Calculated properties

Task: estimate the SevenNet-0 (machine-learned potential) result for MgRh2In (space group Cmcm) (remark: doubtful: the cell and its end members may not have kept one structure).
Answer: mixing energy relative to Rh3In and Mg3In in the P63/mmc structure -407.7 meV/atom